Computed values

DFT (PBEsol) run on Li2PdGa (110) surface (F-43m), 6.4 Å thin film finished: DOS within ~0.2 eV of EF = 0.501 states/eV per atom
DFT (PBEsol) run on Co (cobalt), (0001)-oriented film, about 8 Å thick, with nickel in place of the outermost cobalt finished: DOS within ~0.2 eV of EF = 1.106 states/eV per atom, spin polarization near EF = -70.70 %, largest local magnetic moment (spin contribution) = 1.630 μB